Within HSE06, the (11-20) facet of Ag2AlCuSc4 (space group R-3m, #166) (thickness t = 9.5 Å) is found to have a calculated band gap of 0.00 eV.